First-principles data

Q: What does HSE06 give for Ag2NiO2 in R-3m, no. 166 (remark: doubtful: it relaxed to a cell whose proportions differ from the given one's by over 8%)?
A: The mean density of states in a window of roughly ±0.2 eV centred on E_F is 0.217 states/eV per atom, the spin polarisation in the vicinity of the Fermi level is 60.70 % and the maximum local spin moment is 1.433 Bohr magnetons.